DFT results

mBEEF predicts that HfV₂SSe₅ in No. 156 has an electronic DOS in a window of about ±0.2 eV centered on the Fermi energy of 0.372 states/eV per atom, a spin polarisation in the vicinity of the Fermi level of 81.07 % and a max. atomic spin moment ms of 1.569 Bohr magnetons.

DFT (LDA) gives Mn₅SbTe₂ in No. 139 an electronic DOS in a window of about ±0.2 eV centered on the Fermi energy of 0.680 states/eV per atom, a spin polarisation in the vicinity of the Fermi level of -30.91 % and a max. atomic spin moment ms of 2.190 Bohr magnetons.

WC predicts that BaPt₃Ag₂ in No. 191 has an electronic DOS in a window of about ±0.2 eV centered on the Fermi energy of 0.360 states/eV per atom.

LDA+SOC predicts that RhPt₃ in No. 139 has an electronic DOS in a window of about ±0.2 eV centered on the Fermi energy of 1.730 states/eV per atom.

DFT-PBEsol predicts that GaB₂Sb₃ in No. 156 has an electronic DOS in a window of about ±0.2 eV centered on the Fermi energy of 0.136 states/eV per atom.

vdW-DF-cx predicts that YPt₆B₂ in No. 191 has an electronic DOS in a window of about ±0.2 eV centered on the Fermi energy of 0.279 states/eV per atom.

r²SCAN+SOC predicts that TaNbWCu in No. 99 has an electronic DOS in a window of about ±0.2 eV centered on the Fermi energy of 0.850 states/eV per atom and an average Fermi velocity of 3.047 10⁵ m/s.

r²SCAN+rVV10+SOC gives TaF4 in I4/mmm an electronic DOS in a window of about ±0.2 eV centered on the Fermi energy of 0.388 states/eV per atom.

DFT (LDA) predicts that Hf₂S (dihafnium sulfide) in No. 194 (remark: doubtful) has an electronic DOS in a window of about ±0.2 eV centered on the Fermi energy of 0.449 states/eV per atom.

AM05 gives A15 Nb₃Rh an electronic DOS in a window of about ±0.2 eV centered on the Fermi energy of 0.768 states/eV per atom.

r²SCAN+SOC predicts that Zn5AgSi in P4/mmm has an electronic DOS in a window of about ±0.2 eV centered on the Fermi energy of 0.220 states/eV per atom.

TM gives L10 NiPd an electronic DOS in a window of about ±0.2 eV centered on the Fermi energy of 1.394 states/eV per atom, an average Fermi velocity of 3.000 10⁵ m/s, a spin polarisation in the vicinity of the Fermi level of -76.88 % and a max. atomic spin moment ms of 0.806 Bohr magnetons.

DFT-HSE06 predicts that Hf₅Ta in No. 189 (remark: doubtful: differences from other cells or methods may come from unequal k-meshes, smearings or other settings) has an electronic DOS in a window of about ±0.2 eV centered on the Fermi energy of 0.836 states/eV per atom.

r²SCAN+rVV10 predicts that NbNi₂ in No. 71 has an electronic DOS in a window of about ±0.2 eV centered on the Fermi energy of 0.697 states/eV per atom, an average Fermi velocity of 4.017 10⁵ m/s, a Drude plasma energy ħω_p averaged over directions of 5.223 eV and an orientation-averaged ρλ product of 8.401 10⁻¹⁶ Ω m².

AM05 predicts that NbPt₄ in No. 87 has an electronic DOS in a window of about ±0.2 eV centered on the Fermi energy of 1.058 states/eV per atom.

WC predicts that Ta4V2C3 in P3m1 has an electronic DOS in a window of about ±0.2 eV centered on the Fermi energy of 0.341 states/eV per atom.

DFT-PBEsol predicts that Hf₃NiN in No. 63 has an electronic DOS in a window of about ±0.2 eV centered on the Fermi energy of 0.436 states/eV per atom, a polycrystalline shear modulus in the Voigt-Reuss-Hill approximation of 99.37 GPa, a Young's modulus (Voigt–Reuss–Hill average) of 253.1 GPa, a ν_VRH of 0.273, a polycrystalline longitudinal sound velocity of 4.889 km/s and a transverse sound velocity vt of the polycrystalline aggregate of 2.731 km/s.

SCAN gives NiAs-type aluminium arsenide an electronic DOS in a window of about ±0.2 eV centered on the Fermi energy of 0.155 states/eV per atom and an average Fermi velocity of 7.434 10⁵ m/s.

DFT-r2SCAN gives bcc vanadium metal an electronic DOS in a window of about ±0.2 eV centered on the Fermi energy of 1.689 states/eV per atom, an average Fermi velocity of 4.116 10⁵ m/s, a Drude plasma energy ħω_p averaged over directions of 8.197 eV and an orientation-averaged ρλ product of 3.541 10⁻¹⁶ Ω m². Measurements on it find a plasma energy of 5.2 eV.

DFT-r2SCAN predicts that Hf2PdSi2 in Immm (at 4.5 GPa) has an electronic DOS in a window of about ±0.2 eV centered on the Fermi energy of 0.479 states/eV per atom.

WC predicts that TaPt₂ in No. 71 has an electronic DOS in a window of about ±0.2 eV centered on the Fermi energy of 0.522 states/eV per atom and an average Fermi velocity of 6.058 10⁵ m/s.

LDA (VWN) gives CaAl₂GaSi in No. 107 an electronic DOS in a window of about ±0.2 eV centered on the Fermi energy of 0.449 states/eV per atom.

DFT-r2SCAN predicts that GaAl₃N₃As in No. 156 (biaxially strained by -1.6% in the (0001) plane) has an electronic DOS in a window of about ±0.2 eV centered on the Fermi energy of 0.145 states/eV per atom and an average in-plane normal stress (+ tensile, − compressive) of -4.129 GPa.

LAK predicts that GaSnSb in No. 164 (-1.5% [11̄00] uniaxial strain) has an electronic DOS in a window of about ±0.2 eV centered on the Fermi energy of 0.011 states/eV per atom.